Simulation summary

formula	space group	system	theory	remark	result
O-site Cl dopant in amorphous InGaZnO (In/Ga/Zn = 10/1/1)	-	O site, d(Ga–O) = 1.86, 1.87 Å and d(Zn–O) = 1.97 Å in the defect-free cell	DFT-r2SCAN	a learned potential made the glass; not checked against measurements; one site in one model	Fermi level, counted upwards from the conduction band minimum, at which the ion takes two electrons and parts into a neutral O vacancy and a distant ion (charge +1) 1.47 eV
reaction of WCl₅ with PH₃ to form W(PH₂)Cl₄ and HCl in the gas phase	-	-	PBE0-D3(BJ)//ωB97X-D3(BJ)	the same calculation in ωB97M-V missed its lab check on transition metals' reaction enthalpies; strong spin-orbit coupling is left out	reaction enthalpy ΔHr (298 K) 25.3 kJ mol⁻¹
a 6-atom Mn cluster on monolayer MoSe2	-	lowest form found, unreacted with the surface	rev-vdW-DF2	the same calculation in r2SCAN+rVV10 missed its lab check; rests on an intact structure that is metastable against reacting with the surface; the program warned about an electronic state; its magnetic state differs between methods	energy to remove one atom from the cluster as an isolated adatom 1.39 eV
HfZrO₄ (hafnium zirconium oxide)	Pc	C(O)–Hᵢ pair, O position, neighbour shell 2 Hf + 1 Zr averaging 2.11 Å, spin moment 1 μB at q = 0, 0 μB at q = -1, metastable at q = -1	HISS	one charge is never the lowest (negative U); such values missed their lab check	free-to-bound emission linewidth at 0 K (electron capture in charge state 0) 0.53 eV
reaction Mo(PhEt)2* + O* → Mo(cyclo[C(CHCH3)CHCHCHCHCH])(PhEt)* + OH* on Mo(111)	-	PhEt: ethylbenzene	r2SCAN+rVV10//rev-vdW-DF2	this method puts whole depositions too far uphill; an adsorbate's ring lies on the surface, and has nearly left its metal	reaction energy at infinite separation of the adsorbed species -3.04 eV
amorphous SiO2 with 4.1 OH per nm²	-	band of the O-H stretch of weakly hydrogen-bonded OH bonded to Si (one mode per cell) at the reacting site after the step O-H* + (O)2Hf(C5H5)(NMe2)* → (O)3Hf(C5H5)* + HNMe2 (earlier: HfCp(NMe2)3 binds at O-H and loses NMe2 as HNMe2, then the grafted group loses NMe2 as HNMe2 to another O-H), 1.5 nm² cell	r2SCAN+rVV10	such values missed their lab check in r2SCAN+rVV10; one small patch, and a learned potential made the glass; the product may have lower forms; rough for a hydrogen-bonded group	Morse-estimated fundamental ν01 3613 cm-1
a-InGaZnO₄ (6.9 OH/nm²)	-	band of the wag of SiH2 bonded to two O (one mode per cell) at the reacting site after the step O-SiH2(NHtBu)* + H2O → O-SiH2(OH)* + tBuNH2 (earlier: SiH2(NHtBu)2 binds at O-H and loses NHtBu as tBuNH2), 1.2 nm² per periodic cell	rev-vdW-DF2	such values missed their lab check in r2SCAN+rVV10; one small patch, and a learned potential made the glass; the product may have lower forms	ω_harm 897 cm-1
O at an interstitial site in amorphous Ga-Zn oxide (Ga:Zn = 2:1 at. ratio)	-	site whose charge-0 minimum is a peroxide ion, with neighbours Ga (1.96 Å), Zn (2.02 Å) for one O and Zn (1.98 Å), Ga (1.98 Å) for its partner O	DD-PBE0	a learned potential made the glass; not checked against measurements, and a related check on crystals missed; a single hole may be bound too weakly; one site in one model; includes a lasting rearrangement of the glass	charge-state transition level (1-/0) under the CBM 1.64 eV; charge-state transition level (2-/1-) under the CBM 2.80 eV; acceptor ionization energy (1-/0) 2.85 eV; charge-state transition level (2-/1-) referenced to the VBM 1.69 eV
Si(111), with one OH on each top Si atom	-	reaction O-H* + InMe3 → O-InMe2* + CH4 (first ligand exchange), A_cell = 1.15 nm²	transition-state theory on RPBE//r2SCAN+rVV10	r2SCAN+rVV10 missed its lab check on barriers	log10 of the gas-surface reaction rate per available site (s⁻¹) at a reactant partial pressure of 1 Torr and 100 °C -10.8; log10 of the gas-surface reaction rate per available site (s⁻¹) at a reactant partial pressure of 1 Torr and 200 °C -8.7; log10 of the gas-surface reaction rate per available site (s⁻¹) at a reactant partial pressure of 1 Torr and 300 °C -7.4; log10 of the gas-surface reaction rate per available site (s⁻¹) at a reactant partial pressure of 1 Torr and 400 °C -6.4
splitting of Al(CH₃)₃* into Al(CH₃)₂* and CH₃* on the aluminum-terminated (110) face of Al₃Ta already carrying 7.2 adsorbed bromine atoms per square nanometer	-	slab cell with a surface area of 1.4 nm²	RPBE//rev-vdW-DF2	the layer has a lower arrangement that the search missed; the surface itself rearranges; counts from the reactant's rearranged layer; may include a further rebuilding of the surface; it binds differently on the clean surface; the clean surface's value is doubtful	change in apparent activation energy relative to the clean surface, both measured from the gas phase 0.82 eV
TS2 of ClO⁻-mediated oxidation of the Si-Si bond in the Si(SiH₃)₃-SiH₃ cluster (silicon model) in aqueous solution	-	3 further explicit waters, etchant at 1 mol/L, multistep oxidation; at this point: Si-O forms, Si-Si breaks and O-Cl breaks	ωB97M-V/SMD//B3LYP-D4	-	Wiberg index of the scissile Si–Si bond to the leaving group 0.77; intrinsic atomic orbital partial charge on the central silicon atom -0.20 e; IAO charge on the leaving Si 0.63 e; Si-O Wiberg bond order (forming bond) 0.10
interstitial H in amorphous In-Sn-Zn oxide (In:Sn:Zn = 1:1:1)	-	150-atom sample no. 2, Fermi level at the conduction band minimum, against ½H2	HISS	a learned potential made the glass; the activation energy is too high, to judge by measurements on In-Ga-Zn oxides	ΔEf(min) + ΔEm(long-range) for charge state +1 0.32 eV
monolayer of In₂Se₂Te adopting the α-In₂Se₃ structure, layer sequence Te–In–Se–In–Se from top to bottom	-	relaxed from a polar starting structure with the fourfold-coordinated metal at the bottom and the sixfold-coordinated one on top	HSE06 on r2SCAN+rVV10 geometries	not checked against measurements; another form is lower than the polar one	out-of-plane 2D polarization (positive upward) -9.08 pC/m; electrostatic potential offset of the upper vacuum from the lower vacuum -1.025 V
the reaction N2H4* → 2 NH2* on Ir(211) precovered with 1.6 (MeCp) per nm²	-	1.82 nm² cell	RPBE//rev-vdW-DF2	not checked against measurements	reaction energy at infinite separation of the adsorbed species -2.53 eV
hydroxylated α-Al₂O₃(0001) surface with 15.3 bridging OH groups per nm²	-	band of the Mo-O stretch of O bonded to Al and Mo (one mode per cell) at the reacting site after the step O-MoCl4* + H2O → O-MoCl3(OH)* + HCl (earlier: MoCl5 binds at O-H and loses Cl as HCl), 1.4 nm² per periodic cell	rev-vdW-DF2	not checked against measurements; the product may have lower forms	out-of-plane IR intensity per cell 83 km/mol
bare β-Mo₂N-type tetragonal W₂N(001)	-	ordered monolayer of the amine C12H27N (R-NH2 → RNH2*, R = dodecyl)	optB88-vdW on rev-vdW-DF2 geometries	not checked against measurements; the uncoated surface has a lower, rebuilt form; a small difference, which magnifies errors	incremental reaction energy per added molecule (3.64 → 5.46 nm⁻², negative if exothermic) -2.4 eV
Sn-doped GaN (P63mc, 1.39% of N sites substituted, 6.1×10²⁰ cm⁻³)	-	neutral dopants in a periodic supercell, undoped r2SCAN lattice parameters, without SOC	LAK on r2SCAN geometries	not checked against measurements	band velocity relative to the undoped band's, corrected for the dopant array's band folding, valence band, at the level one hole per dopant would reach 0.97; percentage of spectral weight left in the unfolded valence band at the level reached if each dopant contributed one hole 72 %; Sn site projection of the valence band at the Fermi level of one hole per dopant 0.2 %; fraction of undoped valence-band states on the atom that the dopant replaces, at EF for one hole per dopant 1.1 %
SnO2 (P42/mnm) with P on 2.08% of the Sn sites (5.7×10²⁰ cm⁻³)	-	periodic array of neutral dopants, at the undoped r2SCAN lattice, no spin-orbit coupling	TASK on r2SCAN geometries	not checked against measurements	change in VBM energy due to doping, with the host atom cores as reference 0.055 eV; spectral weight retained by the valence band edge 89 %; atom-projected weight of P at the valence band edge EV 0.0 %; host-core-aligned shift of the conduction band minimum (CBM) with doping -0.136 eV; retained spectral weight at the conduction band minimum (CBM) 98 %; atom-projected weight of P at the conduction band edge EC 1.6 %
Al(CH3)3 adsorbed on Rh(211) precovered with 5.6 Al per nm²	-	1.07 nm² cell	optB88-vdW//rev-vdW-DF2	the same calculation in rev-vdW-DF2 missed its lab check on clean surfaces; a pose with a barely broken bond is lower; an adsorbed state may be short-lived; it may split as it lands	binding energy to the surface (negative if bound) -1.40 eV; ΔE_ads relative to the clean surface (positive = weaker adsorption) 0.84 eV
In-Zn-O in the amorphous phase (In:Zn at. ratio 5:1)	-	O atom (bonded to 4 In at 2.06 to 2.32 Å), non-defective cell, melt-quench realization 4	r2SCAN with semicore states	such values missed their lab check; a learned potential made the glass	¹⁷O quadrupole coupling C_Q (eQV_zz/h) -1.96 MHz
β-Si3N4(0001) with 6.0 NH2 and 6.0 NH per nm²	-	C atom (in a molecule with no bond to the surface; bonded to 3 H and C; one of 4 alike) of intact adsorbed Zr(NEtMe)4, coverage 0.67 per nm²	r2SCAN ΔSCF on r2SCAN+rVV10 geometries	not checked against measurements	C 1s core-level shift (CLS) relative to C bonded to 3 H and C in gas-phase Zr(NEtMe)4 -0.81 eV; initial-state part of the C 1s shift (relative to C bonded to 3 H and C in gaseous Zr(NEtMe)4) 0.07 eV; final-state (screening) part of the C 1s shift (relative to C bonded to 3 H and C in gaseous Zr(NEtMe)4) -0.88 eV
polar orthorhombic (Pca21) ZrO2 with Y on 3.12% of the cation sites, Gd on 3.12% of the cation sites and compensating vacancies on 1.56% of the O sites	-	stress-free, one quasi-random Zr30YGdO63 cell, uniform polarization reversal with oxygen crossing the cation planes, through Pbcm	DFT (LDA)	not checked against measurements	energy barrier to polarisation reversal, ΔEb 132.1 meV per formula unit; relative energy of the reversed state (initial state = 0, dopants not redistributed) 2.2 meV per formula unit; half the switched polarization along c 66.6 μC/cm2
clean Cu(111) surface	-	C atom (in C2H6Al; bonded to 3 H and Al; one of 2 alike) of the adsorbed product of the step AlHMe2 → AlMe2* + H*, adsorbate coverage of 1.14 per nm²	r2SCAN on r2SCAN+rVV10 geometries	the product may have lower forms	ground-state Bader charge of C -0.75 e; Bader charge of C with the core hole (hole charge included) -1.38 e; Bader electrons gained by the adsorbate upon core-hole creation (overestimates the charge transfer) 0.51; highest minus lowest initial-state C 1s core-level shift (CLS) among like atoms 0.10 eV
orthorhombic Hf0.5Zr0.5O2 between TiN(111) electrodes with 5.6 more O per nm²	-	Hf atom (bonded to 5 O at 2.03 to 2.17 Å and 1 F at 2.15 Å; bonded to the added F; 3.0 Å into the orthorhombic Hf0.5Zr0.5O2 from the electrode's outer plane that the polarization points towards) at interstitial F (2.4 Å into the orthorhombic Hf0.5Zr0.5O2 from the electrode's outer plane that the polarization points towards) in a stack	LAK ΔSCF on r2SCAN geometries	atoms' shifts narrowly missed their lab check; one small model of the interface; the oxide has a head-to-head domain wall; without the defect, a final state screened by an electron from the metal, up to 1 eV under the poorly screened one; a final state screened by an electron from the metal, up to 1 eV under the poorly screened one; the frozen core made Hf's shifts 21% too large in test molecules	ΔEB(Hf 4f) relative to the same atom in the defect-free system 0.01 eV
amorphous In-Ga oxide (In:Ga = 2:1)	-	O atom (bonded to 3 In and 1 Ga at 1.89 to 2.32 Å), defect-free, quenched sample 3	LAK on r2SCAN geometries	such values missed their lab check; a learned potential made the glass	¹⁷O quadrupole coupling C_Q (eQV_zz/h) 2.41 MHz
Ga-substituted ZnTe (F-43m, 1.56% Ga occupancy on the Zn site, 2.8×10²⁰ cm⁻³)	-	ordered neutral dopants, r2SCAN+rVV10 lattice parameters of the pristine host, spin-orbit coupling neglected	TASK on r2SCAN geometries	not checked against measurements	magnetic moment per impurity atom 1 μ_B; magnetisation projected onto the Ga atom 0.32 μ_B; local magnetic moment on the neighbors of Ga 0.38 μ_B
In-Zn-O in the amorphous phase (In:Zn at. ratio 1:2)	-	O atom (bonded to 4 Zn at 1.91 to 1.97 Å), non-defective cell, melt-quench realization 3	LAK on r2SCAN geometries	such values missed their lab check; a learned potential made the glass	¹⁷O quadrupole coupling C_Q (eQV_zz/h) -1.70 MHz
protolytic ligand substitution of NbI₅(g) with CH₃CH(CH₃)OH(g) that produces Nb(CH₃CH(CH₃)O)I4(g) and releases HI(g)	-	-	transition-state theory with Eckart tunneling on PW6B95-D3(BJ)//ωB97X-D3(BJ)	the same calculation in ωB97M-V missed its lab check on rates	common logarithm of the high-pressure limiting rate coefficient in cm³ molecule⁻¹ s⁻¹ at 100 °C -16.0; common logarithm of the high-pressure limiting rate coefficient in cm³ molecule⁻¹ s⁻¹ at 200 °C -15.9; common logarithm of the high-pressure limiting rate coefficient in cm³ molecule⁻¹ s⁻¹ at 300 °C -15.9; common logarithm of the high-pressure limiting rate coefficient in cm³ molecule⁻¹ s⁻¹ at 400 °C -15.8
H at an interstitial site in amorphous In-W oxide (In:W = 5:1 at. ratio)	-	model 4 (165 atoms/cell)	HSE06 + transition-state theory with r2SCAN prefactors	a learned potential made the glass; the activation energy is too high, to judge by measurements on In-Ga-Zn oxides	Ea from an Arrhenius fit of the defect diffusivity over 100–400 °C, charge state +1 1.30 eV; log10 of the diffusion pre-exponential factor D0 in cm²/s, charge state +1, 100 to 400 °C -1.6
aqueous-phase F⁻ attack that cleaves the Si–N bond of the SiN_x model cluster SiF₃-NHSiH₃	-	associative attack at 1 molar etchant, with 6 more water molecules included explicitly	ωB97M-V/C-PCM//B3LYP-D4	this method missed its lab check	Gibbs energy change ΔG for forming the prereaction complex from the separated reactants at 25 °C 22.8 kJ mol⁻¹; G_rel of the 1st TS (forming Si–F bond, 25 °C, zero at separated reactants) 28.6 kJ mol⁻¹; Gibbs energy change from the separated reactants to the first intermediate (adduct) at 25 °C -34.5 kJ mol⁻¹; Gibbs energy at 25 °C of the second transition state, where the silicon–oxygen bond forms, referenced to infinitely separated reactants -8.4 kJ mol⁻¹; Gibbs free energy of the second intermediate (adduct) relative to the separated reactants at 25 °C -10.0 kJ mol⁻¹; G_rel of the 3rd TS (H transfer, T = 25 °C, zero at separated reactants) -0.4 kJ mol⁻¹
4H-SiC	P6₃mc	Be(C), 4H polytype, charge -1, spin 1/2, on the quasi-cubic site of C, about Cs symmetry, nucleus: Si with 3 C at 1.90 to 1.91 Å and 1 Be at 1.97 Å, 1.97 Å from the atom with the most spin, mean of 2 alike	DD-PBE0 on HSE06 geometries	the isotropic part lacks core polarization	isotropic ²⁹Si hyperfine parameter A_iso 24.0 MHz; axial spin-dipolar term b of the ²⁹Si A-tensor (A∥ = a_iso + 2b) 0.68 MHz
Si₂N₂O (amorphous, surface groups per nm²: 1.7 NH₂, 3.4 OH, 3.4 NH)	-	etch step (*NH)2(*O)Si(OH) + HF(g) + NH3(g) → (*NH)(*O)SiF(OH) + *NH2 + NH3(g) (HF breaking the Si-N back bond, with NH3 as the proton's relay), at the Si atom initially bonded to two O (1.62, 1.66 Å) and two N (1.70, 1.73 Å), 1.73 Å bond cleaved, 1.18 nm² surface cell	RPBE//r2SCAN+rVV10	not checked against measurements; its edge-sharing tetrahedra may be unusually reactive; one patch of a glass that a learned potential made; one site of one small amorphous model; the surface is metastable, as it has a lower form	energy of the separated products relative to the separated reactants -0.56 eV; E(adsorbed products) − E(separated reactants) -0.52 eV; E_des of the gaseous product -0.04 eV